Calculated properties

At the B2GP-PLYP-D3(BJ)//ωB97X-D3(BJ) level, gaseous Fe(C2Me2)(CO)4 (name: (2-butyne)tetracarbonyliron) (remark: not checked against measurements; spin-contaminated) shows a VDE (anion optimizes to a loose complex of fragments) of 2.49 eV.
According to r²SCAN, an O atom (bonded to 2 In and 1 Ga; 1.91 Å from the defect) at interstitial H (charge -1; as a hydroxyl; nearest metals In at 2.4 Å, In at 2.7 Å, In at 2.8 Å, Ga at 2.9 Å and In at 3.4 Å) in a-InGaZnO (In:Ga:Zn = 10:1:1) (remark: not checked against measurements; a learned potential made the glass; the structure isn't a minimum in HSE06; it may ionize in a larger cell; metals trap two of the electrons, and in HSE06 such forms are almost never as stable as charge +1; includes a lasting rearrangement of the glass; without the cell's charged background, about 0.2 eV higher per unit of positive charge; with the core hole its sign may differ) has an initial-state O 1s core-level binding energy shift relative to the O average in the defect-free film of 0.10 eV and an initial-state ΔBE(O 1s) vs. the same atom without the defect of 0.20 eV.
At the r²SCAN level, MgZnO<sub>2</sub> (Pmc2₁) with 6.25% Ge substitution for Zn (1.3×10²¹ cm⁻³) (chemically ordered alloy, supercell of neutral dopants, lattice constants from undoped r2SCAN, m dopant site, SOC not included) (remark: not checked against measurements; another form is close in energy, and other methods may prefer it; the conduction band edge is ill-defined) shows a doping-induced energy shift of the bottom level of the split CB edge manifold of -1.313 eV, a Bloch spectral weight of the lowest-lying level of the split CB edge of 30 %, a ΔE<sub>C</sub> on doping, 2nd-lowest sublevel of the split edge of 0.469 eV and a spectral weight (split conduction band edge, 2nd-lowest level) of 66 %.
According to HSE06, a complex of a F atom occupying an O lattice site and a Sc atom occupying a Hf lattice site (FO–ScHf) in ordered Hf<sub>0.5</sub>Zr<sub>0.5</sub>O<sub>2</sub> in Pc (ordered alloy, lowest-energy configuration for each charge state) (remark: not checked against measurements) has a relaxation volume in charge state -2 with the Fermi level at the valence band maximum of 6.0 Å³, a relaxation volume in charge state -2 with the Fermi level at the conduction band minimum of 2.5 Å³, a change in formation energy per unit tensile biaxial strain in the (001) plane for charge state -2 with the Fermi level at the valence band maximum of -39 meV/% and a dE_f/dε (uniaxial stress ∥ [100], tensile ε > 0, q = -2, E<sub>F</sub> = E<sub>VBM</sub>) of 45 meV/%.